Calculated properties

compound	space group	case	functional	result
Tl3AsSe2S	Cm	-	r2SCAN meta-GGA	lowest q = 0 optical phonon frequency ν_opt (minus sign if imaginary) 18.30 cm^-1
ZnLiPS4	I-4	pressure: 0.5 GPa	PET-OMat-S (machine-learned potential)	lowest q = 0 optical phonon frequency ν_opt (minus sign if imaginary) 83.73 cm^-1
tungsten titanium oxide (WTiO4)	Cmmm	-	DFT (PBEsol)	lowest q = 0 optical phonon frequency ν_opt (minus sign if imaginary) 140.8 cm^-1
yttrium gallium aluminum nitride (YGaAlN3)	Cm	-	PET-OMat-S (machine-learned potential)	lowest q = 0 optical phonon frequency ν_opt (minus sign if imaginary) 138.7 cm^-1
AlIn5N3As3	Cm	-	SevenNet-0 (machine-learned potential)	lowest q = 0 optical phonon frequency ν_opt (minus sign if imaginary) 29.75 cm^-1
TiSiO4	Cmmm	-	DFT-LDA	lowest q = 0 optical phonon frequency ν_opt (minus sign if imaginary) 115.9 cm^-1
SnMg2SiN4	I-4	-0.8% axial strain in the [001] direction	DFT (PBE)	lowest q = 0 optical phonon frequency ν_opt (minus sign if imaginary) 224.2 cm^-1; mean high-frequency relative permittivity 5.289; zero-frequency electronic refractive index (directional average) 2.300; birefringence Δn (ne − no) 0.093
GaIn3P2As2	Pmm2	-	r2SCAN meta-GGA	lowest q = 0 optical phonon frequency ν_opt (minus sign if imaginary) 55.34 cm^-1
niobium tantalum oxide (Nb3TaO8)	Cmmm	-	PET-OMat-S (machine-learned potential)	lowest q = 0 optical phonon frequency ν_opt (minus sign if imaginary) 33.15 cm^-1
Nb4GeC3	P-43m	-	WC	lowest q = 0 optical phonon frequency ν_opt (minus sign if imaginary) 108.9 cm^-1
As2Te3	-	free-standing 2D crystal, biaxial in-plane strain ε = +0.8%	DFT (PBEsol)	lowest q = 0 optical phonon frequency ν_opt (minus sign if imaginary) 36.39 cm^-1
Ta3NbS10	P4mm	-	MACE-MPA-0 (machine-learned potential)	lowest q = 0 optical phonon frequency ν_opt (minus sign if imaginary) -94.44 cm^-1